First-principles data

r²SCAN+rVV10 run on Ag1 Cs4 I3 in Cmmm finished: conduction-band effective mass = 0.97 m_0
HSE06 run on KLuCu2Sb2 in P-3m1 finished: theoretical bandgap = 0.00 eV
r2SCAN run on Al1 Cu2 Ga1 S4 in I-4 finished: B0 = 87 GPa
r2SCAN run on Bi2 Nb1 Zr8 in C2/m finished: n(Zr 4d) per atom summed over filled states = 3.1, normalized first moment of the occupied Zr 4d projected density of states about EF = -1.33 eV, n(Nb 4d) per atom summed over filled states = 4.3, normalized first moment of the occupied Nb 4d projected density of states about EF = -1.21 eV, n(Bi 6s) per atom summed over filled states = 1.6, normalized first moment of the occupied Bi 6s projected density of states about EF = -11.72 eV
r2SCAN run on BaAu3GaAl in Cmcm finished: ρλ figure of merit along the worst transport axis = 23.5 ×10⁻¹⁶ Ω m²
r2SCAN run on Al1 Ga1 Y1 in Pnma finished: ΔHf = -0.65 eV atom⁻¹
r2SCAN run on Mn2 Si2 Zr1 in I4/mmm finished: Fermi-level density of states = 0.41 per eV per atom
r2SCAN run on HfZr5C5 in C2/m finished: ħω_p (intraband, unscreened) = 3.19 eV, smallest principal Drude plasma energy ħω_p = 2.84 eV, total solar absorptance of an opaque surface = 51 %, T_vis of a 10 nm film = 32 %, absorptive part ε2 of the interband dielectric function averaged from 800 to 2500 nm = 21
r²SCAN+rVV10 run on Br4 Cs1 K1 Rb2 in P2/m finished: cesium electric field gradient (Vzz) = -2.16 ×10²¹ V/m², cesium electric field gradient (EFG) asymmetry parameter = 0.23, magnitude of e²qQ/h at the Cs site = 0.179 MHz, highest-frequency Cs NQR line = 0.038 MHz, potassium electric field gradient (Vzz) = 0.31 ×10²¹ V/m², potassium electric field gradient (EFG) asymmetry parameter = 0.33
r2SCAN run on Ti6Sn5 in P63/mmc finished: asymptotic Curie temperature = 83 K
r2SCAN run on C1 Sr1 Zn1 in C2/m finished: Bader volume averaged over Sr sites = 20.3 Å3, Bader volume averaged over Zn sites = 27.0 Å3, Bader volume averaged over C sites = 19.3 Å3
r2SCAN run on C2 Ge2 Nb1 Ta3 in P3m1 finished: n(Ta 5d) per atom summed over filled states = 3.9, normalized first moment of the occupied Ta 5d projected density of states about EF = -3.74 eV, n(Nb 4d) per atom summed over filled states = 4.2, normalized first moment of the occupied Nb 4d projected density of states about EF = -3.45 eV, n(Ge 4s) per atom summed over filled states = 1.4, normalized first moment of the occupied Ge 4s projected density of states about EF = -9.24 eV
r2SCAN run on BaPdPtAs2 in I4/mmm finished: n(Ba 5p) per atom summed over filled states = 6.0, normalized first moment of the occupied Ba 5p projected density of states about EF = -13.16 eV, n(Pd 4d) per atom summed over filled states = 9.4, normalized first moment of the occupied Pd 4d projected density of states about EF = -2.65 eV, n(Pt 5d) per atom summed over filled states = 9.0, normalized first moment of the occupied Pt 5d projected density of states about EF = -3.77 eV
r²SCAN+U run on F6 Fe1 Ga1 Li1 in P42nm finished: minimum Ga–F interatomic distance = 1.88 Å, minimum Li–F interatomic distance = 2.00 Å, minimum Fe–F interatomic distance = 2.02 Å
HSE06 run on YBiO2F2 in P-4m2 finished: theoretical bandgap = 3.23 eV
r²SCAN+rVV10 run on Y6Sb3AsS2 in C2/m finished: normalized first moment of the occupied As 4s projected density of states about EF = -11.47 eV, n(As 4p) per atom summed over filled states = 4.0, normalized first moment of the occupied As 4p projected density of states about EF = -3.34 eV, n(S 3p) per atom summed over filled states = 4.7, normalized first moment of the occupied S 3p projected density of states about EF = -5.17 eV